Simulation summary

compound & symmetry & system & functional & remark & defect formation energy [eV] \\
\hline
Zr2O & P-31m & neutral hydrogen interstitial, Zr-rich limit, 27-atom supercell & DFT-PBEsol & - & -0.92 \\
Hf3ZrTi2N6 & P4/mmm & neutral zirconium-on-titanium antisite, 48 atoms per supercell, pure elements as reference & DFT-PBEsol & - & -0.14 \\
Mg7In & C2/m & neutral N interstitial, 32-atom cell, Mg-rich & DFT-HSE06 & doubtful: it includes the strain energy of another functional's geometry & -0.38 \\
Pt2PdSi4 & R-3m & neutral nitrogen interstitial, 28 atoms per supercell, pure elements as reference & SOGGA & doubtful: it includes the strain energy of another functional's geometry & 0.70 \\